At the rigid-ion Morse (force field) level, ordered Sn0.5Si0.5O2 in Cmmm, No. 65 (ε_biax = +1.5% in the (010) plane) shows an energy relative to the unstrained structure of 9.367 meV atom⁻¹ and a mean in-plane stress σ∥ (positive = tensile) of 9.616 GPa.
At the PBEsol level, lanthanum yttrium oxide (LaYO3) in P3m1, No. 156 (-1% axial strain in the [0001] direction) shows an energy relative to the unstrained structure of 0.533 meV atom⁻¹ and a σ (uniaxial, tension positive) of -1.006 GPa.
At the PBEsol level, rhombohedral lanthanum aluminum oxide (+0.75% axial strain in the [11-20] direction) shows an energy relative to the unstrained structure of 0.323 meV atom⁻¹ and a σ (uniaxial, tension positive) of 1.826 GPa.
At the RPBE level, Sc2InN3 (scandium indium nitride) in Immm, No. 71 (ε_biax = +2.4% in the (001) plane) shows an energy relative to the unstrained structure of 16.20 meV atom⁻¹ and a mean in-plane stress σ∥ (positive = tensile) of 8.457 GPa.
At the PET-OMAD-S (machine-learned potential) level, Cd5Hg3Te8 in Pm (+3% biaxial strain in the (010) plane) shows an energy relative to the unstrained structure of 11.32 meV atom⁻¹ and a mean in-plane stress σ∥ (positive = tensile) of 1.780 GPa.
At the PET-MAD-S 1.6 (machine-learned potential) level, the Ir-Cu compound IrCu in P-6m2, No. 187 (uniaxially strained by -2.25% along [1-100], zero transverse strain) shows an energy relative to the unstrained structure of 9.336 meV atom⁻¹ and a σ (uniaxial, tension positive) of -10.56 GPa.
At the SevenNet-l3i5 (machine-learned potential) level, TaMo in Pm-3m (+1.5% biaxial strain in the (111) plane, other dimensions held) shows an energy relative to the unstrained structure of 11.27 meV atom⁻¹ and a mean in-plane stress σ∥ (positive = tensile) of 6.839 GPa.
According to PBEsol, PbCdTe2 in C2/m (-1.5% biaxial strain in the (001) plane, other dimensions held) has an energy relative to the unstrained structure of 5.479 meV atom⁻¹ and a mean in-plane stress σ∥ (positive = tensile) of -1.927 GPa.
At the PET-OMat-S (machine-learned potential) level, Sr2MgReO6 in Fm-3m (+2.25% shear strain between [001] and [110]) shows an energy relative to the unstrained structure of 1.485 meV atom⁻¹ and a stress in shear of 1.672 GPa.
At the SevenNet-0 (machine-learned potential) level, Pb3SSe2 in C2/m, No. 12 (ε_biax = +3.6% in the (001) plane) shows an energy relative to the unstrained structure of 11.60 meV atom⁻¹ and a mean in-plane stress σ∥ (positive = tensile) of 1.802 GPa.
At the PET-OMat-S (machine-learned potential) level, silicon carbide (SiC) in P3m1, No. 156 (ε_biax = +0.75% in the (0001) plane) shows an energy relative to the unstrained structure of 2.071 meV atom⁻¹ and a mean in-plane stress σ∥ (positive = tensile) of 4.151 GPa.
At the PET-OMat-S (machine-learned potential) level, cubic boron phosphide (-1.5% axial strain in the [111] direction) shows an energy relative to the unstrained structure of 3.048 meV atom⁻¹ and a σ (uniaxial, tension positive) of -5.640 GPa.